compound & space group & system & theory & remark & specific surface energy [J/m²] \\
\hline
Ni5Al & Pmmn & (001) surface, 9.9 Å film & r²SCAN & - & 2.37 \\
TaNb2C2 & R-3m & (11-20) surface, 4.7 Å film & HSEsol+SOC & doubtful: it includes the strain energy of another functional's geometry & 3.63 \\
CoNiW$_2$P$_4$ & P$\bar{3}$m1, trigonal & (10$\bar{1}$0) surface, d$_{slab}$ = 8.6 Å & r²SCAN & - & 2.04 \\
La$_3$NiSn & P6$_3$/mmc, hexagonal & (10$\bar{1}$0) surface, d$_{slab}$ = 19.2 Å & HISS & doubtful: it includes the strain energy of another functional's geometry & 0.62 \\
ordered Ba$_{0.5}$Sr$_{0.25}$Ca$_{0.25}$ & P4mm, tetragonal & (110) surface, d$_{slab}$ = 10.1 Å & PET-OMat-S (machine-learned potential) & - & 0.24 \\
DyTl & Pm$\bar{3}$m, cubic & (110) surface, d$_{slab}$ = 8.0 Å & PBEsol & - & 0.67 \\
Pb$_2$CdSnTe$_4$ & R3m, rhombohedral & (11$\bar{2}$0) surface, d$_{slab}$ = 6.7 Å & HISS & doubtful: it includes the strain energy of another functional's geometry & 0.35 \\
Co$_2$Si$_3$ & P$\bar{3}$m1, trigonal & (0001) surface, d$_{slab}$ = 18.5 Å & LDA & doubtful: it includes the strain energy of another functional's geometry & 1.82 \\
W$_2$IrRh & P4/mmm, tetragonal & (110) surface, d$_{slab}$ = 5.8 Å & PET-OMat-S (machine-learned potential) & - & 3.18 \\
Zn$_2$Cr$_3$O$_8$ & C2/m, monoclinic & (100) surface, d$_{slab}$ = 14.2 Å & MACE-MPA-0 (machine-learned potential) & - & 0.52 \\
lithium aluminum telluride (LiAlTe$_2$) & I$\bar{4}$2d, tetragonal & (110) surface, d$_{slab}$ = 20.2 Å & HISS & doubtful: it includes the strain energy of another functional's geometry & 0.40 \\
YAu$_2$Ga$_2$ & P4/nmm, tetragonal & (100) surface, d$_{slab}$ = 10.6 Å & PBEsol & - & 1.21 \\